First-principles data

formula  symmetry  case  method  remark  principal ⁷⁵As hyperfine value (smallest in size) [MHz]  principal ⁷⁵As hyperfine value (middle in size) [MHz]  principal ⁷⁵As hyperfine value (largest in size) [MHz]
zinc-blende GaAs  F-43m  Ag on Ga's site, charge -1, spin 1/2, about C1 symmetry, nucleus: As with 3 Ga at 2.42 to 2.44 Å and 1 Ag at 2.55 Å, with the most spin  HSE06 hybrid DFT  sensitive to the k-mesh; the isotropic part lacks core polarization; in a test radical the isotropic part was over 25% off the all-electron value  40.8  42.2  367